Simulation summary

r2SCAN+rVV10 run on monoclinic U2AgTl2Se6 (C2/m, No. 12) finished: formation energy = -0.98 eV per atom
r2SCAN run on orthorhombic AgCu2Mg (Pmmn, No. 59) finished: formation energy = -0.02 eV per atom